DFT results

compound & symmetry & case & theory & calculated bandgap energy [eV] \\
\hline
monoclinic SnMoS$_{4}$ & Cm & on the lattice of SnMoSe4 & HISS+SOC & 0.0 \\